First-principles data

We ran r2SCAN+U+rVV10 on amarantite (Fe2O(SO4)2·7H2O) and found that its hole mass (at 19° from c) is 7.8 m_e, its hole mass (at 21° from the normal to the bc plane) is 9.6 m_e and its hole mass (at 10° from the normal to the ac plane) is 16 m_e. When SiOF2 (space group Pnna) is calculated with r2SCAN+rVV10 shifted to the HSE06 gap, the onset of direct absorption at 1 per μm is 9.23 eV, the calculated onset above band gap is 0.82 eV, the onset of direct absorption at 10 per μm is 10.39 eV, the direct absorption at 589 nm is 0.00 per μm and the efficiency of an ideal solar cell 0.5 μm thick by direct absorption is 0.0 %. When C17H14O3S (space group P-1, triclinic) is calculated with r2SCAN+SOC, the valence spin splitting is 0.00 meV, the valence spin splitting coefficient α is 0.00 eV Å, the conduction spin splitting is 0.00 meV and the conduction spin splitting coefficient α is 0.00 eV Å. We ran r²SCAN on LaYRu2Si2 (space group P4mm) and found that its resistivity times mean free path along worst axis is 21.6 ×10⁻¹⁶ Ω m². When VFeRuZn (space group F-43m) is calculated with r²SCAN, the volume is 12.8 Å³ per atom. We ran r2SCAN+rVV10 on LaMg2Bi3 (space group Pmc21, orthorhombic) and found that its nearest neighbours (Mg–Bi) is 2.84 Å and its nearest neighbours (La–Bi) is 3.31 Å. When Pa2AsON (space group P3m1, trigonal) is calculated with r²SCAN, the resistivity times mean free path along worst axis is 307 ×10⁻¹⁶ Ω m² and the spin polarisation of current is 90 %. When MnRh6Ga (space group P4/mmm, tetragonal) is calculated with r²SCAN, the bulk modulus is 232 GPa. We ran r²SCAN on TiFeCoIn (space group F-43m) and found that its volume is 14.4 Å³ per atom. We ran r2SCAN+rVV10 on C14H13N3O7 (space group P-1, triclinic) and found that its energy above hull is 366 meV/atom, its cohesive energy is 4.93 eV/atom and its density is 1.64 g/cm³. We ran r²SCAN on ZnGa6Al12 (space group R-3) and found that its colour CIELAB (L*) is 95, its colour CIELAB (a*) is 0.00, its colour CIELAB (b*) is 0.00 and its colour CIELAB (C*) is 0.00. We ran r²SCAN on CsTlV2O6 (space group C2/c, monoclinic) and found that its volume is 19.1 Å³ per atom. When Y4CuO7 (space group C2/m) is calculated with r²SCAN, the elastic constant (C11) is 287 GPa, the elastic constant (C12) is 167 GPa, the elastic constant (C13) is 87.8 GPa, the elastic constant (C22) is 283 GPa, the elastic constant (C23) is 60.2 GPa and the elastic constant (C33) is 182 GPa. When Zr4ON3 (space group Cmmm, orthorhombic) is calculated with r²SCAN, the interband ε2 (3 eV) is 3.4 and the interband ε2 (5 eV) is 2.0. We ran r2SCAN+rVV10 on SrIn2Se4 (space group Fddd, orthorhombic) and found that its hole mass (along a) is 0.71 m_e, its hole mass (along b) is 1.1 m_e and its hole mass (along c) is 1.9 m_e. When BiFeO3 (space group R-3c, rhombohedral) is calculated with r2SCAN+U, the energy above hull is 65 meV/atom, the density is 8.68 g/cm³ and the formation energy with spin-orbit coupling is -1.374 eV/atom. Experimentally, BiFeO3 (R3c) has a density of 8.31 g/cm³ (polycrystal, pycnometer). We ran r2SCAN+SOC on MoB2O6 (space group Ibam, orthorhombic) and found that its r2SCAN gap with the coupling is 2.88 eV. We ran r²SCAN on Ni4Se3S (space group Pmn21, orthorhombic) and found that its states at the Fermi level per eV per atom of its element (Ni 3d) is 0.79, its states at the Fermi level per eV per atom of its element (Se 4p) is 0.57 and its states at the Fermi level per eV per atom of its element (S 3p) is 0.25. We ran r²SCAN on Li3AlF6 (space group Pna21) and found that its elastic constant (C44) is 45.0 GPa, its elastic constant (C55) is 30.8 GPa and its elastic constant (C66) is 36.7 GPa. We ran r²SCAN on Ca2Ru12P7 (space group P-6, hexagonal) and found that its states at the Fermi level is 0.49 per eV per atom. We ran r²SCAN on SrAu6Sn2 (space group P4/mmm, tetragonal) and found that its interband ε2 (3 eV) is 9.1 and its interband ε2 (5 eV) is 4.7. We ran r2SCAN+rVV10 on Th3P4-type U3Sb4 and found that its permittivity at 633 nm (ε1) is 9.1 and its permittivity at 633 nm (ε2) is 20. When RhSnIrO6 (space group P42nm, tetragonal) is calculated with HSE, the sizes of the largest moments within atomic spheres (Ir) is 0.78 μB and the sizes of the largest moments within atomic spheres (O) is 0.12 μB. We ran r2SCAN+rVV10 on C14H8AgN3O3 (space group P-1, triclinic) and found that its bulk over shear modulus is 2.69, its longitudinal sound speed is 3.42 km/s, its transverse sound speed is 1.71 km/s, its mean sound speed is 1.91 km/s, its Debye temperature is 257 K and its minimum lattice thermal conductivity is 0.77 W/(m K). We ran r²SCAN on Mo2S3 (space group P21/m, monoclinic) and found that its hydrostatic bulk modulus is 105 GPa. When CsNaNiH6 (space group P312, trigonal) is calculated with r²SCAN, the electron density of states mass is 3.4 m_e, the effective density of conduction states at 300 K is 1.5e+20 per cm³, the distance to the next conduction band is 0.73 eV, the hole mass is 28 m_e, the hole density of states mass is 15 m_e and the effective density of valence states at 300 K is 1.4e+21 per cm³. We ran r2SCAN+rVV10 on BaSc2Bi2 (space group I4/mmm, tetragonal) and found that its states at the Fermi level per eV per atom of its element (Ba 5d) is 0.35, its states at the Fermi level per eV per atom of its element (Sc 3d) is 0.87, its states at the Fermi level per eV per atom of its element (Bi 6s) is 0.009 and its states at the Fermi level per eV per atom of its element (Bi 6p) is 0.093. When K2Pd2NpSe4 (space group C2/m) is calculated with r2SCAN+rVV10, the mean Bader basin volume (K) is 21.0 Å³, the mean Bader basin volume (Pd) is 19.4 Å³, the mean Bader basin volume (Np) is 19.9 Å³ and the mean Bader basin volume (Se) is 31.6 Å³. We ran r2SCAN+U on Co2Ti3P6TeO24 (space group R3, rhombohedral) and found that its electron density of states mass is 12 m_e, its effective density of conduction states at 300 K is 1.1e+21 per cm³, its distance to the next conduction band of its spin is 0.19 eV, its distance to the conduction bottom of the other spin is 0.18 eV, its hole density of states mass is 18 m_e and its effective density of valence states at 300 K is 1.9e+21 per cm³. When Rb2CaThSe4 (space group P2/m, monoclinic) is calculated with r2SCAN+rVV10 shifted to the HSE06 gap, the refractive index at long wavelengths is 2.21, the electronic permittivity is 4.87, the refractive index at 589 nm is 2.34, the birefringence at long wavelengths is 0.105, the birefringence at 589 nm is 0.137 and the Abbe number is 12. We ran r²SCAN on Ca2LaZn3 (space group Cmmm, orthorhombic) and found that its states at the Fermi level is 0.67 per eV per atom. When the Mössbauer hyperfine parameters of 119Sn in Ca2Au7Sn2 (space group C2/m, monoclinic) is calculated with r²SCAN, the isomer shift against CaSnO3 or SnO2 (Sn) is 2.35 mm/s, the quadrupole splitting (Sn) is -1.67 mm/s, the field gradient Vzz (Sn) is 20.2 ×10²¹ V/m² and the field gradient's asymmetry (Sn) is 0.11.